Simulation summary

We ran r²SCAN+rVV10 on antipolar orthorhombic (Pbca) Hf$_{0.5}$Zr$_{0.5}$O$_2$ co-doped with 9.38 cat.% Sc and 9.38 cat.% P (stress-free, one quasi-random Hf13Zr13Sc3P3O64 cell) and found that its mean Sc charge state from Bader partitioning, positive for electron loss is 2.13 e, its mean Hf charge state from Bader partitioning, positive for electron loss is 2.73 e, its mean Zr charge state from Bader partitioning, positive for electron loss is 2.68 e, its mean P charge state from Bader partitioning, positive for electron loss is 3.80 e and its mean O charge state from Bader partitioning, positive for electron loss is -1.38 e.